First-principles data

DFT-r2SCAN run on tetragonal Li1 Mg6 Mn1 O8 (P4/mmm) (remark: the magnetic order is undecided) finished: highest magnetic moment on any atom = 3.32 μB, spontaneous magnetization = 0.32 T, absolute value of the spin polarization at EF = 100 %, lowest energy among non-FM spin configurations, referenced to FM = 0.0 meV per magnetic atom
r2SCAN+U run on monoclinic Bi1 Co2 F9 (C2) finished: highest magnetic moment on any atom = 3.10 μB, spontaneous magnetization = 0.00 T, lowest energy among non-FM spin configurations, referenced to FM = -63 meV per magnetic atom
DFT-r2SCAN run on MgMn2Ni4Sn (P4/mmm) finished: highest magnetic moment on any atom = 3.85 μB, spontaneous magnetization = 1.08 T, absolute value of the spin polarization at EF = 45 %, lowest energy among non-FM spin configurations, referenced to FM = 42 meV per magnetic atom
r2SCAN+rVV10 run on orthorhombic Cl1 F5 Fe2 (Imm2) finished: highest magnetic moment on any atom = 3.92 μB, spontaneous magnetization = 0.00 T, lowest energy among non-FM spin configurations, referenced to FM = -185 meV per magnetic atom
DFT-r2SCAN run on cubic As4 Mn4 Ni5 (P-43m) finished: highest magnetic moment on any atom = 3.72 μB, spontaneous magnetization = 1.04 T, absolute value of the spin polarization at EF = 40 %, lowest energy among non-FM spin configurations, referenced to FM = 126 meV per magnetic atom
r2SCAN+rVV10 run on hexagonal CmHBr2 (P63/mmc) finished: highest magnetic moment on any atom = 6.30 μB, spontaneous magnetization = 0.00 T, lowest energy among non-FM spin configurations, referenced to FM = -7 meV per magnetic atom
DFT-r2SCAN run on PdSiBr7 (P-1) (remark: the magnetic order is undecided) finished: highest magnetic moment on any atom = 0.48 μB, spontaneous magnetization = 0.04 T, lowest energy among non-FM spin configurations, referenced to FM = 0.0 meV per magnetic atom
r2SCAN+U run on monoclinic Cl7 Mo1 Tc1 (C2/m) finished: highest magnetic moment on any atom = 2.15 μB, spontaneous magnetization = 0.00 T
DFT-r2SCAN run on cubic In1 Mn1 Rh2 (Fm-3m) finished: highest magnetic moment on any atom = 4.01 μB, absolute value of the spin polarization at EF = 4 %
DFT-r2SCAN run on perovskite-type YRh3B finished: highest magnetic moment on any atom = 0.19 μB, spontaneous magnetization = 0.09 T, absolute value of the spin polarization at EF = 3 %, lowest energy among non-FM spin configurations, referenced to FM = 2 meV per magnetic atom
DFT-HSE06 run on tetragonal F1 Mn1 O1 (P41212) finished: highest magnetic moment on any atom = 3.33 μB, spontaneous magnetization = 0.00 T, lowest energy among non-FM spin configurations, referenced to FM = -5 meV per magnetic atom
r2SCAN+U run on orthorhombic Fe1 O4 Sr1 Y1 (Pmma) finished: highest magnetic moment on any atom = 3.82 μB, spontaneous magnetization = 0.00 T, lowest energy among non-FM spin configurations, referenced to FM = -300 meV per magnetic atom
DFT-r2SCAN run on monoclinic F5 Pd2 (C2) finished: highest magnetic moment on any atom = 1.22 μB, spontaneous magnetization = 0.00 T
r2SCAN+rVV10 run on trigonal F6 Na2 Os1 (P-31m) finished: highest magnetic moment on any atom = 1.01 μB, spontaneous magnetization = 0.20 T, lowest energy among non-FM spin configurations, referenced to FM = 0.0 meV per magnetic atom
DFT-PBEsol run on orthorhombic Li1 Mn1 Na1 O2 (Amm2) finished: highest magnetic moment on any atom = 3.28 μB, spontaneous magnetization = 0.00 T, lowest energy among non-FM spin configurations, referenced to FM = -339 meV per magnetic atom
r2SCAN+U run on FeRuCl6 (P312) finished: highest magnetic moment on any atom = 4.01 μB, spontaneous magnetization = 0.00 T, lowest energy among non-FM spin configurations, referenced to FM = -12 meV per magnetic atom
r2SCAN+U run on cubic Mn3 O6 V1 (Ia-3) finished: highest magnetic moment on any atom = 3.50 μB, spontaneous magnetization = 1.54 T, absolute value of the spin polarization at EF = 100 %, lowest energy among non-FM spin configurations, referenced to FM = 9.1 meV per magnetic atom
DFT-r2SCAN run on orthorhombic B4 Cr1 Ti1 (Pmma) (remark: the magnetic order is undecided) finished: highest magnetic moment on any atom = 1.98 μB, spontaneous magnetization = 0.45 T, absolute value of the spin polarization at EF = 34 %
DFT-PBE run on orthorhombic Cu1 F4 Rb2 (Cmce) finished: highest magnetic moment on any atom = 0.70 μB, spontaneous magnetization = 0.09 T, lowest energy among non-FM spin configurations, referenced to FM = 0.0 meV per magnetic atom
DFT-r2SCAN run on orthorhombic Cs1 F6 V2 (Imma) finished: highest magnetic moment on any atom = 1.94 μB, spontaneous magnetization = 0.41 T, absolute value of the spin polarization at EF = 100 %, lowest energy among non-FM spin configurations, referenced to FM = 13 meV per magnetic atom
r2SCAN+U run on CoAlCrO4 (Imma) finished: highest magnetic moment on any atom = 2.49 μB, spontaneous magnetization = 0.00 T, lowest energy among non-FM spin configurations, referenced to FM = -37 meV per magnetic atom
DFT-r2SCAN run on orthorhombic B1 Rh3 (Cmcm) finished: highest magnetic moment on any atom = 0.42 μB, spontaneous magnetization = 0.30 T, absolute value of the spin polarization at EF = 4 %, lowest energy among non-FM spin configurations, referenced to FM = 6 meV per magnetic atom
r2SCAN+U run on TiOF (P21/c) finished: highest magnetic moment on any atom = 0.70 μB, spontaneous magnetization = 0.00 T, lowest energy among non-FM spin configurations, referenced to FM = -10 meV per magnetic atom
r2SCAN+U run on triclinic Cs3 Ni1 O6 (P-1) finished: highest magnetic moment on any atom = 0.80 μB, spontaneous magnetization = 0.15 T, lowest energy among non-FM spin configurations, referenced to FM = 1 meV per magnetic atom